Simulation summary

* orthorhombic ZnAs [#61]: r2SCAN net spin moment 0.0 μB per atom
* orthorhombic Ta₃S₂ [#39]: G0W0 from r2SCAN reduction in band dispersion at EF by G₀W₀ corrections to r²SCAN -5 %, occupied quasiparticle bandwidth from one-shot GW on r2SCAN 7.52 eV, G0W0 quasiparticle weight at the Fermi level (r2SCAN starting point) 0.71
* monoclinic Ca₂Te₇O₁₆ [#5], (101̄) face: r2SCAN surface energy σ 0.4 J/m2
* orthorhombic AlWGe [#43]: r2SCAN density 10.52 g/cm^3, atomization energy per atom 5.20 eV/atom, total density of states (TDOS) at EF 0.45 per eV per atom